First-principles data

When C on S's site in free-standing monolayer 1T-HfS2 is calculated with DFT-HSE06 (remark: one charge is never the lowest in HSE06 (negative U); such values missed their lab check), the double acceptor level (-/2-) above Ev is 1.32 eV, the double acceptor level (-/2-) below Ec is 0.86 eV and the (-1/-2) transition level referenced to vacuum is -5.74 eV.

When Ni_i (intralayer) in free-standing monolayer 2H-MoSe₂ is calculated with rev-vdW-DF2 (remark: the same atoms are lower as another defect; such values missed their lab check), the acceptor ionization energy (0/-) is 1.59 eV, the acceptor level (0/-) below Ec is -0.09 eV and the (0/-1) transition level referenced to vacuum is -3.95 eV.

When a bromine-on-oxygen substitution in corundum (aluminium oxide) (total spin moment of 1 μB in the +2 charge state and 0 μB in the +1 charge state, with a metastable structure in the +2 charge state) is calculated with DFT-HSE06 (remark: one charge is never the lowest (negative U)), the double donor level (2+/+) above Ev is 0.25 eV and the double donor level (2+/+) below Ec is 7.86 eV.

When Mn on C's site in 4H-SiC in P63mc (on the 2a site with 4 Si neighbours at a mean 1.89 Å) is calculated with DFT-HSE06 (remark: less sure for a partly filled d or f shell; the host's gap may be too narrow; this method missed its lab check), the double donor level (2+/+) above Ev is 1.48 eV, the double donor level (2+/+) below Ec is 1.65 eV, the donor level (+/0) above Ev is 2.07 eV, the donor ionization energy (+/0) is 1.07 eV, the acceptor ionization energy (0/-) is 2.73 eV and the acceptor level (0/-) below Ec is 0.41 eV.